Computed values

| Formula | Space group | Functional | Remark | Result |
|---|---|---|---|---|
| Sr2Pd3Au4 | Fmmm | DFT (r2SCAN) | elastically unstable | mass per unit volume 11.7 g/cm3 |
| Bi3Sb2Te2 | C2/m | r2SCAN+rVV10 | - | bare Drude plasma energy 2.83 eV; minimum unscreened plasma energy over polarizations 1.73 eV; lowest plasmon energy 16.04 eV; percentage of solar radiation absorbed by an opaque slab 44 %; luminous transmittance of a 10 nm thick film 14 %; width of the hyperbolic frequency range 0.01 eV |